transition-state theory on r2SCAN+rVV10 (no better than guessing on published processes) predicts that the initial uptake of tetrakis(dimethylamido)hafnium after the inhibitor (dimethylamino)trimethylsilane (100 Pa; a layer with a one-molecule gap in each cell wherever it stays) on pristine W(110) compared to a-TiO2 with a surface OH density of 4.1 per nm² (precursor pressure at the surface 10 Pa) (remark: this method missed its lab check on sticking probabilities; first steps on ideal surfaces, not a film's selectivity; one patch of a glass that a learned potential made; this approach missed its lab check on selectivity; uptake on TiO2 may be too low; uptake on W(110) may be too high) has a log10 of the uptake rate on W(110) over that on TiO2 (150 °C) of 0.0.
PBEsol on HSE06 geometries predicts that a complex of F in an interstitial position and H in an interstitial position in low quartz (SiO2) (charge +1, spin 1/2, about C1 symmetry, nucleus: O with 2 Si at 1.69 to 1.81 Å, with the most spin) (remark: HSE06, which gave the structure, may spread the hole too far) has an isotropic ¹⁷O hyperfine coupling a of -26.6 MHz, an axial ¹⁷O hyperfine coupling b (A∥ = a + 2b) of -97.4 MHz, a quadrupole coupling eQVzz/h of ¹⁷O of -8.45 MHz and a net spin on the atom (in its Voronoi cell) of 0.613 electrons.
LDA on r2SCAN geometries predicts that glide on (110) with slip vector 1/2[1-10] in cadmium sulfide CdS (F-43m, #216) (remark: not checked against measurements) has a unstable stacking fault energy (also relaxed sideways) of 635 mJ/m².
PBEsol on HSE06 geometries gives the Zn–vacancy pair in diamond cubic Si (charge -1, spin 1/2, about Cs symmetry, nucleus: Si with 4 Si at 2.36 to 2.38 Å, 4.01 Å from the atom with the most spin) a net spin on the atom (in its Voronoi cell) of 0.011 electrons.
B3LYP-D4/C-PCM with 12 explicit outer waters predicts that the monocation [In(C3H2O4)(H2O)4]⁺ in water solution (octahedral, singlet, ligand bound by 2 carboxyl O; ligand, in any protonation state: malonate) has a mean bond length from In to the ligand's carboxyl O of 2.155 Å, a mean bond length from In to water of 2.203 Å, a number of hydrogen bonds donated to the outer waters of 8 and a number of hydrogen bonds accepted from the outer waters of 4.
PBEsol + Boltzmann transport predicts that bcc W(110) with 7.9 C atoms per nm², deposited at random and annealed (mean of 2 samples, 114 Å² surface cell) (remark: the same calculation in r2SCAN missed its lab check) has a diffuseness 1 - p of electron scattering (share of drift momentum lost, 0 if specular) of 0.729, an added resistivity times thickness per surface of a thick film (averaged over current directions) of 9.78 μΩ cm nm, an added resistivity times thickness per surface of a thick film (current along [001]) of 11.85 μΩ cm nm and an added resistivity times thickness per surface of a thick film (current along [1-10]) of 7.72 μΩ cm nm.
r2SCAN+rVV10 gives Pd_4 cluster on graphene (no chemical reaction with the support) (remark: this method missed its lab check) an energy of the heaped or upright form less the flat-lying form of -0.83 eV.
BEEF-vdW on rescaled rev-vdW-DF2 geometries gives Ge in place of one Ru atom 0.8 Å below the stepped Ru(10-15) surface (remark: the same calculation in rev-vdW-DF2 missed its lab check on pure metals) a substitution energy (Ge taken from solid Ge, Ru returned to solid Ru) of -1.26 eV and a segregation energy (from the like site 3.9 Å deep, negative if this site is favored) of -1.43 eV.
r2SCAN+rVV10 gives a t-ZrO2 (101) slab in vacuum (P42/nmc, 5 cation layers) (indexed with a = 3.6 Å, b = 3.6 Å, c = 5.2 Å, coverage of 1 NH3 per 45 Å² on each surface) (remark: not checked against measurements) a spacing between cation layers 1 and 2 (counted from the surface, mean of both faces) of 2.936 Å and a spacing between cation layers 2 and 3 (counted from the surface, mean of both faces) of 2.955 Å.
HSE06 on r2SCAN+rVV10 geometries gives tetragonal (P42/nmc) ZrO2 with Al on 6.25% of the cation sites, compensating vacancies on 1.56% of the O sites and uncompensated vacancies on 1.56% of the O sites (stress-free, one quasi-random Zr30Al2O62 cell) (remark: not checked against measurements) a calculated band gap (counting any defect levels) of 2.07 eV.
transition-state theory on optB88-vdW//r2SCAN+rVV10 (no better than guessing on published processes) gives the initial uptake of tetrakis(tert-butoxo)hafnium after the inhibitor trimethoxy(propyl)silane (100 Pa; a full layer wherever it stays) on clean W(110) vs. a-Si3N4, σ(NH2) = 4.3 nm⁻², σ(NH) = 4.3 nm⁻² (precursor pressure at the surface 10 Pa) (remark: r2SCAN+rVV10 missed its lab check on sticking probabilities; first steps on ideal surfaces, not a film's selectivity; one patch of a glass that a learned potential made; the slab has a lower form; this approach missed its lab check on selectivity) a log10 of the uptake rate on W(110) over that on Si3N4 (150 °C) of -16.6.
r2SCAN+rVV10//rev-vdW-DF2 predicts that *CH3OH → *CH3O + *H on CH2CHCH2*-precovered Rh(111), 3.0 CH2CHCH2* nm⁻² (1.01 nm² surface supercell) (remark: the same calculation in rev-vdW-DF2 missed its lab check on clean surfaces' barriers; any barrier to entering the layer is left out; the slab's lower magnetic state isn't used) has an energy of the transition state relative to the gas-phase reactant of 0.02 eV.
r2SCAN+rVV10 predicts that SiH2I2 adsorbed on bare NiAl(110) (coverage 1.08 per nm², intact) (remark: partly dissociated, with a bond stretched by over 18%) has a net Bader charge on the adsorbate of -0.58 e and a work function change on adsorption of -0.60 eV.
transition-state theory on rev-vdW-DF2//r2SCAN+rVV10 gives the reaction N-H* + Mo(NtBu)2(NMe2)2 → N-Mo(NtBu)2(NMe2)* + HNMe2 (Mo(NtBu)2(NMe2)2 = bis(tert-butylimido)bis(dimethylamido)molybdenum) at a full inhibitor layer of acetic acid (bound by AcOH + NH2* → C2H3O2* + NH3; 4.3 per nm²) on amorphous Si3N4 with 4.3 NH2 and 4.3 NH per nm² (1.16 nm² cell, gas at 10 Pa) (remark: not checked against measurements; an unconfirmed saddle; its edge-sharing tetrahedra may be unusually reactive; one patch of a glass that a learned potential made; the slab has a lower form; with estimated vibrations) a log10 of the reverse rate constant in s⁻¹ (250 °C) of 12.8 and a log10 of the reaction probability per collision (250 °C) of -24.3.
r2SCAN ΔSCF on r2SCAN+rVV10 geometries predicts that a Si atom (bonded to 2 H and 2 Cl) of intact adsorbed SiH2Cl2 on amorphous Al2O3 surface at a coverage of 7.2 F atoms per nm² (adsorbate coverage of 0.90 per nm²) (remark: not checked against measurements; one small patch, and a learned potential made the glass; the surface is metastable, as it has a lower form) has a core-level Si 2p3/2 binding-energy shift (relative to Si bonded to 2 H and 2 Cl in gaseous SiH2Cl2) of 0.07 eV, an initial-state part of the Si 2p3/2 shift (relative to Si bonded to 2 H and 2 Cl in gaseous SiH2Cl2) of 0.90 eV and a final-state (screening) part of the Si 2p3/2 shift (relative to Si bonded to 2 H and 2 Cl in gaseous SiH2Cl2) of -0.83 eV.
B2GP-PLYP-D3(BJ)//ωB97X-D3(BJ) gives the gas-phase dissociative electron attachment e⁻ + TeH(OMe) → TeH⁻ + OCH3 (remark: not checked against measurements) a thermochemical threshold energy at 0 K of 0.06 eV.